r²SCAN gives a complex of C substituting for O and W substituting for Hf in m-HfO2 (0 charge state, on the oxygen site with 3 hafnium neighbors between 2.04 and 2.14 Å) a ⟨q_Bader⟩ over 2 O atoms at 2.2 Å from the defect centre of -1.25 e, an O Bader charge (one atom, 2.3 Å from the defect center) of -1.31 e, an O Bader charge (one atom, 2.5 Å from the defect center) of -1.31 e, an O Bader charge (one atom, 2.7 Å from the defect center) of -1.32 e, a Hf Bader charge (one atom, 2.7 Å from the defect center) of 2.59 e and a Hf Bader charge (one atom, 3.0 Å from the defect center) of 2.56 e.